DFT results

Task: estimate the r2SCAN+rVV10 with HSE06 band edges result for Fd-3m Y2Ti2O7(110) on F-43m BeTe(110).
Answer: valence offset (film less substrate) -3.50 eV and conduction offset (film less substrate) -1.38 eV

Task: estimate the r2SCAN+rVV10 with HSE06 band edges result for cubic MgSe(100)/TiO2(112) (I41/amd).
Answer: valence offset (film less substrate) 2.44 eV and conduction offset (film less substrate) 1.38 eV

Q: What does r2SCAN+rVV10 with HSE06 band edges give for cubic CdS(111)A/rhombohedral RbHoSe2(0001) (remark: 4f levels left out)?
A: The valence offset (film less substrate) is -0.557 eV and the conduction offset (film less substrate) is -1.01 eV.

Task: estimate the r2SCAN+rVV10 with HSE06 band edges result for cubic NaCl(100)/tetragonal Na2HgO2(001).
Answer: valence offset (film less substrate) -2.62 eV and conduction offset (film less substrate) 1.28 eV

Q: What does r2SCAN+rVV10 with HSE06 band edges give for Fm-3m CaO(100) on Amm2 BaTiO3(010)?
A: The valence offset (film less substrate) is 1.32 eV and the conduction offset (film less substrate) is 3.11 eV.

Task: estimate the r2SCAN+rVV10 with HSE06 band edges result for hexagonal Al5C3N(0001)/tetragonal Sr2TiO4(001).
Answer: valence offset (film less substrate) 2.91 eV and conduction offset (film less substrate) 1.68 eV

Task: estimate the r2SCAN+rVV10 with HSE06 band edges result for hexagonal BN(0001)/orthorhombic SnS(100).
Answer: valence offset (film less substrate) -2.12 eV and conduction offset (film less substrate) 2.17 eV

Q: What does r2SCAN+rVV10 with HSE06 band edges give for cubic CsF(100)/tetragonal Ba3In2O6(001)?
A: The valence offset (film less substrate) is -2.77 eV and the conduction offset (film less substrate) is 2.46 eV.

Task: estimate the r2SCAN+rVV10 with HSE06 band edges result for trigonal MgBr2(0001)/rhombohedral Sr2NI(0001).
Answer: valence offset (film less substrate) -1.97 eV and conduction offset (film less substrate) 0.686 eV

As measured, the interface of Ge with MgO has a valence band offset of 3.68 eV (Ge's edge is the higher, MgO film on n-type Ge(001), XPS core-level) and a conduction band offset of 3.48 eV (MgO's edge is the higher, from measured valence offset and band gaps 7.83 and 0.67 eV, XPS core-level).
Task: estimate the r2SCAN+rVV10 with HSE06 band edges result for rock-salt MgO(100)/cubic Ge(111), coincidence cell 2.
Answer: valence offset (film less substrate) -3.22 eV and conduction offset (film less substrate) 2.80 eV

Q: What does r2SCAN+rVV10 with HSE06 band edges give for rock-salt NaI(100)/tetragonal Ca4Sb2O(001)?
A: The valence offset (film less substrate) is -2.16 eV and the conduction offset (film less substrate) is 0.942 eV.

Q: What does r2SCAN+rVV10 with HSE06 band edges give for tetragonal SnO2(101)/monoclinic Ta2O5(100)?
A: The valence offset (film less substrate) is -0.0716 eV and the conduction offset (film less substrate) is -1.91 eV.

Task: estimate the r2SCAN+rVV10 with HSE06 band edges result for hexagonal BN(0001)/tetragonal Ba2SnO4(001).
Answer: valence offset (film less substrate) -1.44 eV and conduction offset (film less substrate) -0.344 eV

Task: estimate the r2SCAN+rVV10 with HSE06 band edges result for I4/mcm TlSe(110) on Cm InGa3N4(010) [wurtzite (11-20)].
Answer: valence offset (film less substrate) 0.886 eV and conduction offset (film less substrate) -0.779 eV

Q: What does r2SCAN+rVV10 with HSE06 band edges give for cubic CdSe(110)/tetragonal MnO2(110)?
A: The valence offset (film less substrate) is 1.06 eV and the conduction offset (film less substrate) is 0.678 eV.

Task: estimate the r2SCAN+rVV10 with HSE06 band edges result for trigonal CaMg2N2(0001)/rhombohedral CdCN2(01-12), coincidence cell 2.
Answer: valence offset (film less substrate) 0.922 eV and conduction offset (film less substrate) 0.631 eV